Calculated properties

hybrid DFT (HSE06) gives omeiite (OsAs2) (Pnnm) a calculated band gap of 1.3 eV. Measurements on it find an optical gap of 0.9 eV (298 K, approximate, diffuse reflectance).
hybrid DFT (HSE06) gives TlCu7Ga8O16 (P1) a calculated band gap of 2.2 eV.